Within DFT (r2SCAN), an In atom (with a share of the trapped electrons; neighbours O at 2.09, 2.12, 2.12 and 2.20 Å; nearest metal Ga at 2.81 Å; 2.05 Å from the defect) at an O vacancy with one H 2.5 Å away (charge -1; as H on metal; the missing O was bonded to 3 In and 1 Ga; the metals nearest to the vacant site are Ga at 1.6 Å, In at 2.1 Å, In at 2.2 Å, In at 2.4 Å and In at 3.6 Å) in amorphous phase of In-Ga-Zn-O with 10:1:1 cation stoichiometry (remark: a learned potential made the glass; the structure isn't a minimum in HSE06; metals trap two of the electrons, and in HSE06 such forms are almost never as stable as charge +1) is found to have an additional s electron count in the atom's sphere compared with its defect-free value of 0.05.